Within RPBE, Nb segregant at the N-terminated Cu(111)/WC-type TaN(0001) coincidence interface (areal solute density 1/0.66 nm⁻², commensurate 4:3 surface cells, θ = 30°, ε(TaN) = -0.6%, -0.6%) (remark: the same calculation in r2SCAN missed its lab check; an idealized interface, with no sites tried inside the TaN; may depend strongly on the coverage; the two sides sheared, so it depends on the coverage; the fracture surfaces are metastable) is found to have a Rice-Wang change in the work of separation per solute atom (negative if embrittling) (solute on the TaN fracture surface) of -0.20 eV.

Ni in place of Si at the Σ = 5 (310) symmetric tilt grain boundary (tilt axis [001]) in fluorite CoSi<sub>2</sub> (A = 0.89 nm² per solute) was studied in RPBE (remark: not checked against measurements; the host has moments that may be an artifact; the fracture surfaces are metastable), where its Rice-Wang change in the work of separation per solute atom (negative if embrittling) (solute at its most stable site on either fracture surface) equals -0.39 eV.

Within RPBE, Ru on the Sc sublattice at the Σ3 (112)[1-10] symmetric tilt GB of Cu3Au-structured Al<sub>3</sub>Sc (A = 1.64 nm² per solute) (remark: not checked against measurements; the cut leaves faces that lie above the crystal's plain ones) is found to have a Rice-Wang change in the work of separation per solute atom (negative if embrittling) (solute at its most stable site on either fracture surface) of -0.42 eV.

Within r2SCAN, Na at the Σ3 symmetric tilt boundary with (111) boundary plane and [1-10] tilt axis in fcc Cu (A = 0.66 nm² per solute) (remark: only its sign was checked against measurements) is found to have a Rice-Wang change in the work of separation per solute atom (negative if embrittling) (solute left where the cleavage finds it) of -1.99 eV and a change in the work of separation per area (solute left where the cleavage finds it) of -0.48 J/m².

Within r2SCAN, chlorine substituting for scandium at the coincidence interface of Al<sub>3</sub>Sc(111) with Si-terminated zinc-blende (3C) SiC(111) (areal solute density 1/1.16 nm⁻², commensurate 4:13 surface cells, θ = 13.9°, ε(SiC) = 4.1%, 4.1%) (remark: this method missed its lab check; an idealized interface, with no sites tried inside the SiC; the conductor would break within itself first) is found to have a Rice-Wang change in the work of separation per solute atom (negative if embrittling) (solute on the Al3Sc fracture surface) of -0.82 eV and a change in the work of separation per area (solute on the Al3Sc fracture surface) of -0.11 J/m².

interstitial Cu at the Σ3 (112)[1-10] symmetric tilt grain boundary in rock-salt TiN (A = 0.88 nm² per solute) was studied in r2SCAN (remark: not checked against measurements), where its Rice-Wang change in the work of separation per solute atom (negative if embrittling) (solute at its most stable site on either fracture surface) equals -1.00 eV, its change in the work of separation per area (solute at its most stable site on either fracture surface) equals -0.18 J/m² and its free-surface segregation energy from an interstitial site in bulk TiN (negative if bound) (solute at its most stable site on either fracture surface) equals -6.89 eV.

Within r2SCAN, interfacial Hf in the Mo(110)/Ti-TiN(111) coincidence interface (Ti-terminated TiN) (areal solute density 1/0.98 nm⁻², commensurate 14:13 surface cells, θ = 0.8°, ε(TiN) = 0.2%, -2.7%) (remark: this method missed its lab check; an idealized interface, with no sites tried inside the TiN) is found to have a Rice-Wang change in the work of separation per solute atom (negative if embrittling) (solute on the TiN fracture surface) of 1.39 eV and a change in the work of separation per area (solute on the TiN fracture surface) of 0.23 J/m².

substitutional Cu on Ta sites at the (11-21) twin boundary of WC-type TaN (A = 0.66 nm² per solute) was studied in RPBE (remark: not checked against measurements), where its Rice-Wang change in the work of separation per solute atom (negative if embrittling) (solute at its most stable site on either fracture surface) equals -3.05 eV.

Within RPBE, P substituting for Al at the Σ5 (210)[001] symmetric tilt grain boundary in CsCl-type NiAl (one solute atom per 0.73 nm²) (remark: not checked against measurements) is found to have a Rice-Wang change in the work of separation per solute atom (negative if embrittling) (solute at its most stable site on either fracture surface) of -1.01 eV.

Within PBEsol, Ta on the Al site at the coincidence interface between RuAl(110) and O-terminated α-quartz SiO<sub>2</sub>(0001) (areal solute density 1/1.26 nm⁻², commensurate 10:6 surface cells, θ = 0°, ε(SiO<sub>2</sub>) = 1.1%, -1%) (remark: the same calculation in r2SCAN missed its lab check; an idealized interface, with no sites tried inside the SiO2; the partner has distorted; the interface was relaxed in a higher electronic state; the conductor would break within itself first; the fracture surfaces are metastable; the bare oxygen-rich face may have a lower form) is found to have a Rice-Wang change in the work of separation per solute atom (negative if embrittling) (solute on the RuAl fracture surface) of 0.08 eV.

Mn substituting for Si at the coincidence interface of Si-terminated CoSi2(111) with N-terminated WC-type TaN(0001) (one solute atom per 0.86 nm², matched at 7:12 surface cells, rotated by 10.9°, TaN strained by -2.2% and -2.2%) was studied in PBEsol (remark: the same calculation in r2SCAN missed its lab check; an idealized interface, with no sites tried inside the TaN; a lower structure may exist; the clean interface may be only metastable; the conductor would break within itself first; the fracture surfaces are metastable), where its Rice-Wang change in the work of separation per solute atom (negative if embrittling) (solute on the TaN fracture surface) equals 0.16 eV.

Within PBEsol, Al-for-Mo substitution at the commensurate tetragonal MoSi<sub>2</sub>(110)/bcc Ta(110) interface (1.06 nm² of interface per solute atom, supercell with 3:7 surface cells, rotation angle 24.7°, in-plane strains in Ta of 1.4% and -3.1%) (remark: the same calculation in r2SCAN missed its lab check; an idealized interface, with no sites tried inside the Ta; the conductor would break within itself first) is found to have a Rice-Wang change in the work of separation per solute atom (negative if embrittling) (solute on the Ta fracture surface) of -0.30 eV.

Within PBEsol, C_Si at the coincidence-site-lattice interface between Si-terminated CoSi<sub>2</sub>(111) and N-terminated wurtzite AlN(000-1) (areal solute density 1/1.10 nm⁻², commensurate 9:13 surface cells, θ = 13.9°, ε(AlN) = 0.7%, 0.7%) (remark: the same calculation in r2SCAN missed its lab check; an idealized interface, with no sites tried inside the AlN; may depend strongly on the coverage; the conductor would break within itself first) is found to have a Rice-Wang change in the work of separation per solute atom (negative if embrittling) (solute on the CoSi2 fracture surface) of -0.10 eV.

As at the symmetric Σ17 [001] tilt grain boundary with (530) boundary plane in bcc Mo (A = 0.87 nm² per solute) was studied in PBEsol (remark: only its sign in r2SCAN was checked against measurements), where its Rice-Wang change in the work of separation per solute atom (negative if embrittling) (solute at its most stable site on either fracture surface) equals -2.29 eV.

Ru replacing Cu at the (112)[1-10] STGB in θ-CuAl<sub>2</sub> (A = 0.83 nm² per solute) was studied in RPBE (remark: not checked against measurements; the fracture surfaces are metastable), where its Rice-Wang change in the work of separation per solute atom (negative if embrittling) (solute left where the cleavage finds it) equals 1.05 eV.

Within PBEsol, Ag at the coincidence interface of Ru(0001) with bcc Ta(110) (one solute atom per 0.76 nm², matched at 6:5 surface cells, rotated by 19.5°, Ta strained by 0.2% and -1.8%) (remark: the same calculation in r2SCAN missed its lab check; an idealized interface, with no sites tried inside the Ta; the conductor would break within itself first) is found to have a Rice-Wang change in the work of separation per solute atom (negative if embrittling) (solute on the Ru fracture surface) of -1.11 eV.

Within RPBE, Mg at the Rh(111)/α-quartz SiO<sub>2</sub>(0001) coincidence interface with O-terminated SiO<sub>2</sub> (areal solute density 1/0.81 nm⁻², commensurate 13:4 surface cells, θ = 13.9°, ε(SiO<sub>2</sub>) = -1.5%, -1.5%) (remark: the same calculation in r2SCAN missed its lab check; an idealized interface, with no sites tried inside the SiO2; a lower, rearranged form isn't counted; the fracture surfaces are metastable; the bare oxygen-rich face may have a lower form) is found to have a Rice-Wang change in the work of separation per solute atom (negative if embrittling) (solute on the Rh fracture surface) of 1.71 eV.

Zr segregant at the Ta-terminated Ir(111)/WC-type TaN(0001) coincidence interface (areal solute density 1/1.02 nm⁻², commensurate 16:13 surface cells, θ = 13.9°, ε(TaN) = 2.7%, 2.7%) was studied in PBEsol (remark: the same calculation in r2SCAN missed its lab check; an idealized interface, with no sites tried inside the TaN; the conductor would break within itself first), where its Rice-Wang change in the work of separation per solute atom (negative if embrittling) (solute on the TaN fracture surface) equals 2.12 eV.

Pt at the Σ7 symmetric tilt grain boundary with [0001] tilt axis and (21-30) boundary plane in hcp Ru (A = 0.61 nm² per solute) was studied in r2SCAN (remark: only its sign was checked against measurements; the host has moments that may be an artifact), where its Rice-Wang change in the work of separation per solute atom (negative if embrittling) (solute at its most stable site on either fracture surface) equals -0.41 eV and its change in the work of separation per area (solute at its most stable site on either fracture surface) equals -0.11 J/m².

Within PBEsol, Ru at the coincidence interface of Rh(111) with N-terminated wurtzite AlN(000-1) (one solute atom per 0.75 nm², matched at 4:3 surface cells, rotated by 30°, AlN strained by -0.1% and -0.1%) (remark: the same calculation in r2SCAN missed its lab check; an idealized interface, with no sites tried inside the AlN) is found to have a Rice-Wang change in the work of separation per solute atom (negative if embrittling) (solute on the Rh fracture surface) of -0.01 eV.

Within RPBE, Mo at the Ir/α-Al<sub>2</sub>O<sub>3</sub> coincidence phase boundary, (111) plane of Ir against the Al-terminated (0001) plane of α-Al<sub>2</sub>O<sub>3</sub> (areal solute density 1/0.77 nm⁻², commensurate 3:1 surface cells, θ = 30°, ε(Al<sub>2</sub>O<sub>3</sub>) = -1.1%, -1.1%) (remark: the same calculation in r2SCAN missed its lab check; an idealized interface, with no sites tried inside the Al2O3; the cell's two interfaces act on each other across the thin layer) is found to have a Rice-Wang change in the work of separation per solute atom (negative if embrittling) (solute on the Ir fracture surface) of 0.04 eV.

W substituting for Al at the coincidence interface of NiAl(110) with N-terminated wurtzite AlN(000-1) (one solute atom per 0.93 nm², matched at 8:11 surface cells, rotated by 12.4°, AlN strained by 3.7% and -2.7%) was studied in r2SCAN (remark: this method missed its lab check; an idealized interface, with no sites tried inside the AlN; the conductor would break within itself first), where its Rice-Wang change in the work of separation per solute atom (negative if embrittling) (solute on the NiAl fracture surface) equals 0.00 eV and its change in the work of separation per area (solute on the NiAl fracture surface) equals 0.00 J/m².

Within RPBE+D4, interstitial C at the coincidence interface of Si-terminated CoSi2(111) with two sheets of graphene (one solute atom per 1.10 nm², matched at 3:7 surface cells, rotated by 10.9°, graphene strained by 0.1% and 0.1%) (remark: the same calculation in r2SCAN missed its lab check; an idealized interface, with no sites tried inside the graphene; it's nearly two separate defects in one place; on the faces it's nearly two separate defects) is found to have a Rice-Wang change in the work of separation per solute atom (negative if embrittling) (solute on the graphene fracture surface) of 5.46 eV.

interstitial F at the coincident interface between θ-phase CuAl<sub>2</sub>(001) with Al termination and WC-prototype TaN(0001) with Ta termination (areal solute density 1/1.08 nm⁻², commensurate 3:15 surface cells, θ = 15°, ε(TaN) = 0.1%, -3.7%) was studied in PBEsol (remark: the same calculation in r2SCAN missed its lab check; an idealized interface, with no sites tried inside the TaN; the conductor would break within itself first; the fracture surfaces are metastable), where its Rice-Wang change in the work of separation per solute atom (negative if embrittling) (solute on the CuAl2 fracture surface) equals -1.06 eV.

Within PBEsol, interstitial F at the coincidence interface of B20 CoSi(001) with TiN(001) (one solute atom per 0.77 nm², matched at 4:9 surface cells, rotated by 0°, TiN strained by -2.4% and -2.4%) (remark: the same calculation in r2SCAN missed its lab check; an idealized interface, with no sites tried inside the TiN; the interface was relaxed in a higher electronic state) is found to have a Rice-Wang change in the work of separation per solute atom (negative if embrittling) (solute on the TiN fracture surface) of -2.37 eV.

interstitial C at the metastable form of the coincidence interface of Si-terminated NiSi2(111) with O-terminated α-quartz SiO2(0001) (one solute atom per 0.88 nm², matched at 7:4 surface cells, rotated by 19.1°, SiO2 strained by 2.4% and 2.4%) was studied in PBEsol (remark: the same calculation in r2SCAN missed its lab check; an idealized interface, with no sites tried inside the SiO2; the partner has distorted; the clean interface may be only metastable; the conductor would break within itself first; the fracture surfaces are metastable; the bare oxygen-rich face may have a lower form), where its Rice-Wang change in the work of separation per solute atom (negative if embrittling) (solute on the NiSi2 fracture surface) equals -0.40 eV.

Within r2SCAN+rVV10, the Ir(111)/double-layer graphene coincidence interface containing Mn (solute density one per 0.83 nm², 13:16 coincidence cell, 13.9° rotation, graphene strained by -0.5% and -0.5%) (remark: the same calculation in r2SCAN missed its lab check; an idealized interface, with no sites tried inside the graphene) is found to have a Rice-Wang change in the work of separation per solute atom (negative if embrittling) (solute on the Ir fracture surface) of 0.00 eV and a change in the work of separation per area (solute on the Ir fracture surface) of 0.00 J/m².

Within PBEsol, Ga at the coincidence interface of Cu(111) with bcc Ta(110) (0.78 nm² of interface per solute atom, supercell with 14:10 surface cells, rotation angle 10.2°, in-plane strains in Ta of 3.1% and -2.7%) (remark: the same calculation in r2SCAN missed its lab check; an idealized interface, with no sites tried inside the Ta; the conductor would break within itself first) is found to have a Rice-Wang change in the work of separation per solute atom (negative if embrittling) (solute on the Ta fracture surface) of 0.21 eV.

Ni substituting on the W site at the (211) twin interface in C11b-type WSi<sub>2</sub> (A = 0.85 nm² per solute) was studied in RPBE (remark: not checked against measurements), where its Rice-Wang change in the work of separation per solute atom (negative if embrittling) (solute at its most stable site on either fracture surface) equals -1.57 eV.

Within RPBE, antimony substituted for silicon at the coincidence interface between silicon-terminated CoSi<sub>2</sub>(111) and titanium (0001) (0.86 nm² of interface per solute atom, supercell with 7:12 surface cells, rotation angle 10.9°, in-plane strains in Ti of -2.2% and -2.2%) (remark: the same calculation in r2SCAN missed its lab check; an idealized interface, with no sites tried inside the Ti; the partner has distorted; the fracture surfaces are metastable; the interface was relaxed in a higher electronic state; the conductor would break within itself first) is found to have a Rice-Wang change in the work of separation per solute atom (negative if embrittling) (solute on the CoSi2 fracture surface) of -1.68 eV.

Within r2SCAN, interstitial C at the coincidence interface of C54 TiSi2(001) with N-terminated TiN(111) (one solute atom per 1.38 nm², matched at 7:19 surface cells, rotated by 4.2°, TiN strained by -3.1% and -3.6%, with a the shortest axis and c the longest) (remark: this method missed its lab check; an idealized interface, with no sites tried inside the TiN; may depend strongly on the coverage; the host has moments that may be an artifact; the conductor would break within itself first; the fracture surfaces are metastable) is found to have a Rice-Wang change in the work of separation per solute atom (negative if embrittling) (solute on the TiSi2 fracture surface) of -0.56 eV and a change in the work of separation per area (solute on the TiSi2 fracture surface) of -0.07 J/m².

Si replacing Ru at the coincidence heterointerface of RuAl(110) and the Ta-terminated (0001) face of WC-prototype TaN (areal solute density 1/1.51 nm⁻², commensurate 6:10 surface cells, θ = 24.7°, ε(TaN) = 1.6%, -0.5%) was studied in PBEsol (remark: the same calculation in r2SCAN missed its lab check; an idealized interface, with no sites tried inside the TaN; a lower, rearranged form isn't counted; the conductor would break within itself first), where its Rice-Wang change in the work of separation per solute atom (negative if embrittling) (solute on the TaN fracture surface) equals -0.40 eV.